DFT results

Crystal & Functional & Remark & Migration barrier of the Cl interstitial or interstitialcy (along [001]) [eV] \\
\hline
GB diffusion of Cl in the Σ5 (310)[001] symmetric tilt GB of fcc Rh & r²SCAN & this method missed its lab check; may depend on the cell's width & 0.96 \\